Computed values

Calculations on oxygen vacancy near the SiO<sub>2</sub>/GaN(1-100) interface (5.4 Å into the amorphous SiO2 from interface 1, at a site bonded to 2 Si) with HISS (remark: one site in one model; the same calculation in HSE06 missed its lab check) yield a spacing of the (q/q−1) and (q+1/q) charge transition levels, U_eff = ε(q/q−1) − ε(q+1/q), at q = +1 of -1.50 eV.
With HSE06, we obtain for a Si vacancy near the SiO<sub>2</sub>/4H-SiC(11-20) interface (2.3 Å into the 4H-SiC from interface 1, at a site bonded to 4 C) (remark: one site in one model; the defect moves or rebonds away from this site; a broken-symmetry spin state; this method missed its lab check) a spacing of the (q/q−1) and (q+1/q) charge transition levels, U_eff = ε(q/q−1) − ε(q+1/q), at q = -1 of 0.47 eV.
Calculations on O interstitial near the amorphous HfO<sub>2</sub>/amorphous InGaZn<sub>4</sub>O<sub>7</sub> interface (2.4 Å into the amorphous HfO2 from interface 1, bonded to 3 Hf + 1 O at charge +2, bonded to 4 Hf at charge -2) with HISS (remark: one site in one model; the defect moves or rebonds away from this site; its depth differs with its charge; the same calculation in HSE06 missed its lab check) yield a spacing of the (q/q−1) and (q+1/q) charge transition levels, U_eff = ε(q/q−1) − ε(q+1/q), at q = +1 of -1.66 eV.
Calculations on the N_O defect in a-Ga-Zn-O (Ga/Zn = 1/1) (at an O site originally bonded to Ga at 1.86 Å, Ga at 1.87 Å, Zn at 1.93 Å) with r²SCAN (remark: a learned potential made the glass; not checked against measurements, and a related check on crystals missed; a single hole may be bound too weakly; one site in one model; the holes would rather be in the valence band) yield an effective correlation energy U of 1.06 eV.
With HISS, we obtain for O_i in the interfacial region of HfO<sub>2</sub> on Si(001) (0.5 Å into the amorphous HfO2 from interface 1, the upper (001) face of Si against HfO2, bonded to 1 Hf + 2 Si at charge 0, bonded to 1 Hf + 1 Si at charge -2) (remark: one site in one model; includes a wider rearrangement of the stack; its rebonding leaves an atom further out short of a bond; the defect moves or rebonds away from this site; not converged with the cell's size; the same calculation in HSE06 missed its lab check) a spacing of the (q/q−1) and (q+1/q) charge transition levels, U_eff = ε(q/q−1) − ε(q+1/q), at q = -1 of -4.87 eV.
Calculations on a vacant As site near the interface of Al<sub>2</sub>O<sub>3</sub> with As-terminated GaAs(001) (6.5 Å into the GaAs from interface 1, the upper As-terminated (001) face of GaAs against Al2O3, at a site bonded to 4 Ga) with HISS (remark: one site in one model; the defect moves or rebonds away from this site; not converged with the cell's size; the same calculation in HSE06 missed its lab check) yield a spacing of the (q/q−1) and (q+1/q) charge transition levels, U_eff = ε(q/q−1) − ε(q+1/q), at q = -1 of 0.29 eV and a spacing of the (q/q−1) and (q+1/q) charge transition levels, U_eff = ε(q/q−1) − ε(q+1/q), at q = -2 of -0.52 eV.
Calculations on an N vacancy near the interface of SiO2 on Si3N4 (model 2) (4.9 Å into the amorphous Si3N4 from interface 2, at a site bonded to 3 Si) with HISS (remark: one site in one model; the carrier is trapped on other atoms nearby; its rebonding leaves an atom further out short of a bond; not converged with the cell's size; the same calculation in HSE06 missed its lab check) yield a spacing of the (q/q−1) and (q+1/q) charge transition levels, U_eff = ε(q/q−1) − ε(q+1/q), at q = +1 of 1.96 eV.
With TASK, we obtain for O interstitial near the amorphous ZrO<sub>2</sub>/amorphous Al<sub>2</sub>O<sub>3</sub> interface (5.5 Å into the amorphous Al2O3 from interface 1, bonded to 2 Al + 1 O at charge 0, bonded to 4 Al at charge -2) (remark: one site in one model; includes a wider rearrangement of the stack; not converged with the cell's size; the same calculation in HSE06 missed its lab check) a spacing of the (q/q−1) and (q+1/q) charge transition levels, U_eff = ε(q/q−1) − ε(q+1/q), at q = -1 of 0.61 eV.
Calculations on H_i in the interfacial region of SiO<sub>2</sub> on Si(111) (9.0 Å into the Si from interface 2, bonded to 2 Si at charge +1, bonded to 1 Si at charge -1) with TASK (remark: one site in one model; the same calculation in HSE06 missed its lab check) yield a spacing of the (q/q−1) and (q+1/q) charge transition levels, U_eff = ε(q/q−1) − ε(q+1/q), at q = 0 of -0.07 eV.
With TASK, we obtain for a Si vacancy near the SiO<sub>2</sub>/Si<sub>0.5</sub>Ge<sub>0.5</sub>(001) interface (Si<sub>0.5</sub>Ge<sub>0.5</sub> strained to Si) (0.9 Å into the Si0.5Ge0.5 from interface 1, at a site bonded to 1 Ge + 2 O + 1 Si) (remark: one site in one model; the defect moves or rebonds away from this site; not converged with the cell's size; the same calculation in HSE06 missed its lab check) a spacing of the (q/q−1) and (q+1/q) charge transition levels, U_eff = ε(q/q−1) − ε(q+1/q), at q = -1 of 1.51 eV.
With r²SCAN, we obtain for an O vacancy near the interface of orthorhombic HfO2(100) on amorphous SiO2 (0.4 Å into the orthorhombic HfO2 from interface 2, at a site bonded to 2 Hf) (remark: one site in one model; the same calculation in HSE06 missed its lab check) a spacing of the (q/q−1) and (q+1/q) charge transition levels, U_eff = ε(q/q−1) − ε(q+1/q), at q = +1 of -0.01 eV, a spacing of the (q/q−1) and (q+1/q) charge transition levels, U_eff = ε(q/q−1) − ε(q+1/q), at q = 0 of 0.71 eV and a spacing of the (q/q−1) and (q+1/q) charge transition levels, U_eff = ε(q/q−1) − ε(q+1/q), at q = -1 of -0.19 eV.
Calculations on a Ge vacancy near the interface of SiO2 on Ge(001) (0.8 Å into the Ge from interface 1, at a site bonded to 2 Ge + 2 O) with HSE06 (remark: one site in one model; includes a wider rearrangement of the stack; the carrier is trapped on other atoms nearby; not converged with the cell's size; this method missed its lab check) yield a spacing of the (q/q−1) and (q+1/q) charge transition levels, U_eff = ε(q/q−1) − ε(q+1/q), at q = 0 of 0.59 eV.